| Formula | Symmetry | Theory | Remark | net spin moment [μ_B/atom] |
|---|---|---|---|---|
| AuBBaO₃ | P2₁/m, no. 11 | DFT (r2SCAN) | - | 0.00 |
| Be₄Os₆Si₅ | Fmmm, no. 69 | DFT (r2SCAN) | - | 0.00 |
| BaHfN₂ | P4/nmm, no. 129 | r2SCANh | - | 0.00 |
| BaCo₂LaO₅ | Pmma, no. 51 | r2SCAN+U | - | 0.00 |
| potassium hydrogen sulfate (KHSO₄) | P2₁, no. 4 | DFT (r2SCAN) | - | 0.00 |
| Ba₄S₅Sn | R-3m, no. 166 | DFT (r2SCAN) | - | 0.00 |
| Eu2AsH2 | P-3m1 | DFT (r2SCAN) | the magnetic order is undecided | 2.60 |
| SrLa3Co2O8 | Cm | PBE+U | the magnetic order is undecided | 0.21 |